Calculated properties

1. Zr6RuIn (space group R-3): DFT-r2SCAN cell volume per atom 21.6 Å³/atom
2. Zr3PtCu2Al3 (10-10) (space group P-62m), t_film = 17.0 Å: HSE12s average DOS within approximately ±0.2 eV of the Fermi level 0.424 states/eV per atom